Task: estimate the MACE-MPA-0 (machine-learned potential) result for a (11-20) slab of Ba1 Br1 Cu1 O2 Sr1 (R3m) (8.2 Å film).
Answer: surface formation energy 0.5 J/m²

Task: estimate the r²SCAN result for tungsten digermanide (WGe$_2$) (I4/mmm).
Answer: unit cell dimension a 3.323 Å, length of lattice vector c 8.184 Å, crystal density 12.09 g/cm3, average distance from each atom to its closest neighbor 2.672 Å and minimum interatomic distance 2.658 Å
Measurements on it find a = 3.32, c = 8.192 Å (β, MoSi2 type, synthesised at high pressure) and a density of 12.1 g/cm³ (MoSi2 type, X-ray density, Ge-rich limit of homogeneity range, X-ray powder diffraction).

Q: What does HSE give for Al3 As3 In3 P1 Sb2 (P31m) (remark: doubtful: it includes the strain energy of another functional's geometry)?
A: The mixing energy relative to InAlPAs and InAlSbAs in the P3m1 structure is -8.608 meV atom⁻¹.

Task: estimate the HSEsol result for Se incorporated on the I sublattice (Se$_\text{I}$) in CdI2-type magnesium diiodide (P-3m1) (1 in 18).
Answer: theoretical largest energy gap near the Fermi level 3.023 eV, theoretical gap between the highest occupied and lowest unoccupied levels 1.386 eV, total magnetic moment per cell 1 μ_B and maximum atom-resolved spin moment 0.460 μ_B

Task: estimate the PET-OMat-S (machine-learned potential) result for a (0 1 0) slab of ordered Ta$_{0.5}$Nb$_{0.5}$C (R-3m) (4.7 Å film).
Answer: surface formation energy 3.0 J/m²

Q: What does GGA-PBE give for a (11-20) slab of Hf1 Mo1 N2 (P-6m2) (4.4 Å film)?
A: The E$_{vac}$ − E$_F$ is 3.5 eV.

Q: What does GGA-PBEsol give for Ag incorporated on the Pb sublattice (Ag$_\text{Pb}$) (next to 6 S) in ordered PbS$_{0.6}$Se$_{0.4}$ (R-3m) (5% Ag)?
A: The unit cell dimension a is 4.193 Å, the length of lattice vector c is 51.63 Å, the mean dopant-site bond length (CN = 6) is 2.835 Å and the ΔV$_{atom}$/V$_{atom}$ is -2.020 %.

Task: estimate the MACE-MPA-0+D3(BJ) (machine-learned potential) result for ordered KSnAs$_{0.5}$Sb$_{0.5}$ (P3m1) (remark: without LO-TO splitting).
Answer: highest-frequency Γ mode without LO–TO splitting 186 1/cm

Task: estimate the GGA-PBEsol result for a (1 0 0) slab of ordered Sr$_{0.5}$Ca$_{0.5}$TiO$_3$ (I-42m) (8.1 Å film).
Answer: ionization energy 6.2 eV

Q: What does GGA-PBEsol give for a (1 1 1) slab of L12 Pd$_3$Fe (Pm-3m) (8.8 Å film)?
A: The maximum atom-resolved spin moment is 3.264 μ_B.

Q: What does GGA-PBE give for a (0 1 0) slab of Ni1 Pt1 Si2 (Pmn2$_1$) (16.2 Å film)?
A: The average distance from each atom to its closest neighbor is 2.353 Å, the film thickness (nucleus to nucleus) is 15.15 Å and the minimum interatomic distance is 2.304 Å.

Task: estimate the r²SCAN result for a (1 0 0) slab of γ′-Cu$_3$Al (4.2 Å film).
Answer: E$_{vac}$ − E$_F$ 4.7 eV